Simulation summary

optB88-vdW//rev-vdW-DF2 gives NH3* dissociation to NH2* + H* on C2H5/Ru(10-15) with 5.9 C2H5 species/nm² (cell cross-section 1.35 nm^2) (remark: the same calculation in rev-vdW-DF2 missed its lab check on clean surfaces' barriers; the layer has a lower arrangement that the search missed; the layer rearranges into a higher form than its reference, and a lower one may exist; the search may have missed a lower arrangement of the layer) an activation energy from the adsorbed reactant of 1.00 eV and a transition-state destabilization relative to the clean surface, both energies referenced to the gas (positive = less stable) of 0.65 eV.